Within r²SCAN, Pt6GaBi (P4/mmm) is found to have an atomic volume of 16.3 Å³/atom.
Pd₁₀CaP₃ (Fm-3m, cubic) was studied in r²SCAN, where its atomic volume equals 15.8 Å³/atom.
Within r2SCAN+rVV10, Cu₂BaTe₂Se₆ (P-1, triclinic) is found to have an atomic volume of 27.2 Å³/atom.
PdSr₂Si₃ (Fmmm, orthorhombic) was studied in r²SCAN, where its atomic volume equals 23.1 Å³/atom.